{"formula": "In3Ga5Se4S4", "sg": "P1", "case": "neutral O interstitial, 32-atom cell, from the pure elements", "xc": "SevenNet-0 (machine-learned potential)", "remark": "doubtful: it includes the strain energy of another functional's geometry", "formation energy [eV]": -1.23}